With r²SCAN, we obtain for MgZr3N4 in I4/mmm a net magnetic moment μ of 0.00 μB per atom.